DFT results

Cs3TeF8 [I-42m] by r2SCAN meta-GGA → F 2p electron count per atom (filled states) 5.6, fluorine 2p band centre (filled states only, valence band top at zero) -3.79 eV
NiPt [P-6m2] by r2SCAN meta-GGA → Ni 3d electron count per atom (filled states) 8.8, centre of gravity of the occupied Ni 3d states with respect to the Fermi energy -2.00 eV, Pt 5d electron count per atom (filled states) 9.0, centre of gravity of the occupied Pt 5d states with respect to the Fermi energy -3.95 eV